{"compound": "zinc-blende ZnSe", "space_group": "F-43m", "system": "Al on Zn's site", "method": "DD-RSH-CAM", "nearest-neighbor Al-Se distance (charge state +1) [Å]": 2.39, "off-center displacement of Al (charge state +1) [Å]": 0.01}